First-principles data

[HSE06] C-type Sc2O3, nearest-neighbor N_O–N_O pair, in its lowest form at each charge (remark: the supercell may bias an open shell's anisotropy; it may have changed its form; not checked against measurements): defect level (+3/+2) above E_v with +2% biaxial strain in the (001) plane, in the energetically preferred orientation = 1.783 eV